1. zinc-blende ZnS: G0W0 with spin-orbit coupling computed energy band gap 3.71 eV; vs experimental value: band gap 3.54 eV (β, 300 K)
2. monoclinic BaPt(AsO4)2 (space group #12): r2SCAN meta-GGA computed energy band gap 1.96 eV
3. orthorhombic Cu2MgIn2S5 (space group #20): DD-r2SCANH with spin-orbit coupling computed energy band gap 1.70 eV
4. cubic Gd3InO (space group #221): r2SCAN meta-GGA computed energy band gap 0.00 eV
5. rhombohedral BiSb3S6 (space group #160): HSE06 hybrid DFT computed energy band gap 0.87 eV
6. tetragonal TaRu4Zn3 (space group #123), no spin: r2SCAN meta-GGA computed energy band gap 0.00 eV
7. ZrPtCd (space group P63/mmc): HSE06 hybrid DFT computed energy band gap 0.00 eV
8. 1T-SnSe2 (space group P-3m1): G0W0 with spin-orbit coupling computed energy band gap 1.07 eV; vs experimental value: band gap 1.02 eV
9. Rb2AlF5 (space group P4/mmm): HSE06 hybrid DFT computed energy band gap 8.33 eV
10. monoclinic BiAl15As16S48 (space group #8): HSE06 hybrid DFT computed energy band gap 1.71 eV
11. MoSBr (space group F-43m): HSE06 hybrid DFT computed energy band gap 1.84 eV
12. chalcopyrite BeGeP2: evGW0 computed energy band gap 1.89 eV
13. Bi8CuAl7(BO3)16 (space group P1): HSE06 hybrid DFT computed energy band gap 2.17 eV
14. Bi2Ti4O11 (space group C2/m): HSE06 hybrid DFT computed energy band gap 3.53 eV; vs experimental value: Bi2Ti4O11 (monoclinic, C2/c): optical gap 3.24 eV (powder, UV-Vis diffuse reflectance)
15. cubic V3Ga2N (space group #213): r2SCAN+rVV10 computed energy band gap 0.00 eV
16. orthorhombic La2MgO4 (space group #64): HSE06 hybrid DFT computed energy band gap 4.85 eV
17. monoclinic hafnium oxide: r2SCAN meta-GGA computed energy band gap 4.54 eV; vs experimental value: band gap 5.8 eV (monoclinic)
18. orthorhombic CuGeAsSe (space group #31): HSE06 hybrid DFT computed energy band gap 0.35 eV
19. dmitryivanovite (monocalcium aluminate), start: r²SCAN: GW (G₀W₀@r2SCAN) computed energy band gap 7.62 eV
20. delafossite YCuO2 (space group #166): HSE06 hybrid DFT computed energy band gap 3.91 eV; vs experimental value: YCuO2 (phase not stated): optical gap 3.5 eV
21. tetragonal Ga16SbAs11P4 (space group #121): r2SCANh computed energy band gap 1.62 eV
22. rhombohedral La4N3F (space group #166): r2SCAN meta-GGA computed energy band gap 0.00 eV
23. tetragonal magnesium hexafluoroarsenate (space group #115): HSE06+D3 computed energy band gap 7.80 eV
24. triclinic K2MgMo2O8·2H2O (space group #2): HSE06 hybrid DFT computed energy band gap 5.93 eV